First-principles data

| Compound | Symmetry | Theory | Remark | ΔH$_{mix}$ relative to TiS$_{2}$ (Fd$\bar{3}$m) and HfS$_{2}$ (Fd$\bar{3}$m) [meV per atom] |
|---|---|---|---|---|
| ordered Hf$_{0.25}$Ti$_{0.75}$S$_{2}$ | R$\bar{3}$m, no. 166 | GGA-PBEsol | doubtful: the cell and its end members may not have kept one structure | 9.334 |